DFT results

W (tungsten) (Im-3m), ordered alloy with Bi substituting for 1 of 16 W atoms, charge-neutral W<sub>15</sub>Bi cell with Pm-3m symmetry; r2SCAN (remark: good to about 1 Å³); volume change per Bi atom (from the pure host): 6.1 Å³